First-principles data

r2SCAN+rVV10 run on C₂₄H₃₂Cl₂N₈O₂Pt (space group #2) finished: nearest neighbours (Pt–Cl) = 2.32 Å